DD-RSH-CAM, as a correction to r²SCAN predicts that MgAl2SiN4(010) surface [Pmn21, no. 31] (remark: about 0.6 eV less on a face of like energy) has a DD-RSH-CAM ionization potential of the most stable surface of 7.03 eV and an electron affinity χ calculated with DD-RSH-CAM of 0.45 eV.